Compound; Symmetry; Case; Functional; Remark; Result
CaMgNi₂In₄; Amm2, #38; -; HSE06 hybrid DFT; doubtful: it includes the strain energy of another functional's geometry; heat of formation -0.31 eV/atom
(110) Rh₄PtAl₅ surface; P4/mmm, #123; 8.3 Å film; BEEF-vdW; doubtful: it includes the strain energy of another functional's geometry; surface formation energy 1.70 J/m^2